r2SCAN+rVV10 predicts that ordered MgTe0.75S0.25 in Pmm2, #25 has a maximum electromechanical coupling coefficient k_t² of 1.0 %, a maximum longitudinal piezoelectric coefficient d_33 of 5.1 pC/N, an e_33,max of 0.22 C/m², a maximum effective transverse piezoelectric coefficient e31,f of 0.20 C/m², a maximum longitudinal piezoelectric voltage coefficient of 77.0 mV m/N and a largest ratio of the squared effective piezoelectric coefficient e31,f to the absolute permittivity of 0.6 GPa.
r2SCAN predicts that Ba3SrZn2W2O12 in R3m has a r2SCAN phonon thermal conductivity in the a direction at room temperature from Boltzmann transport theory of 2.30 W/m·K, a b-axis κ_l at room temperature obtained by solving the BTE with the r²SCAN functional of 2.30 W/m·K, a lattice thermal conductivity along the c axis at room temperature (BTE, r2SCAN) of 2.34 W/m·K, a phonon mean free path at which the normalized cumulative κ_L reaches 0.5 (BTE with r2SCAN, T = 300 K) of 6.5 nm, a κ_L (avg., isotopically pure, 300 K, r2SCAN-BTE) of 2.32 W/m·K and a four-phonon contribution to the total scattering rate of heat-carrying phonons at room temperature (BTE, r2SCAN) of 21.3 %.
r2SCAN+rVV10, for the best-conducting or the mean polarisation gives LaIrIn4 in Cmcm, #63 a lowest plasmon energy for the electric field along the most conductive direction or averaged over directions of 12.33 eV.
HSEsol gives BaCdSbF in P4/nmm a net magnetization of 0.00 μ_B/atom.
PBE0 gives B2 barium sulfide an ion-clamped dielectric constant of 5.32, a minimum optical phonon frequency at q = 0 of 111 cm⁻¹ and a maximum zone-center phonon frequency with LO-TO splitting of 252 cm⁻¹. In the lab, BaS (rock-salt, Fm-3m) shows an electronic permittivity of 4.5.
r2SCAN predicts that InHf3N2 in P63/mmc, #194 (wavelength: 633, thickness: 10) has a minimum plasma energy over polarizations of 3.01 eV, a second-largest principal plasma energy ħω_p as a fraction of the largest of 1, a reflectance (633 nm) of 62 %, a plasmonic quality factor −ε_1/ε_2 at 633 nm of 0.10, a L* of 82 and a color coordinate a* of -1.
r2SCAN predicts that the (103) surface of Mg3Ga3Al in Imm2 has a specific surface energy of 0.73 J m⁻².
r2SCAN+rVV10 gives the (01-14) surface of Ca3Au2Bi in P-3m1 a work function Φ of 3.17 eV.
r2SCAN predicts that Mg2PtO4 in Imma, #74 has a shear modulus of 63 GPa and a Young modulus of 166 GPa.
r2SCAN predicts that the Hf2Cr2C3 (001) surface in C2/m, #12 has a specific surface energy of 1.90 J m⁻².
r2SCAN predicts that Bi3FeO7 in C2221, #20 has a net magnetization of 0.00 μ_B/atom.
Slack's formula on r2SCAN+rVV10's elastic constants gives InGeTe in R-3m, #166 a lattice thermal conductivity at room temperature from the Slack model of 3.5 W/m·K.